Q: What does r²SCAN+rVV10 give for trigonal MgMn2As2 (space group P-3m1, trigonal)?
A: The mean electron effective mass is 1.25 m_e.

Task: estimate the r²SCAN+rVV10 result for rhombohedral Sr3SnI8 (space group R-3m, rhombohedral).
Answer: lowest optical vibration 12 cm⁻¹ and top vibration frequency 161 cm⁻¹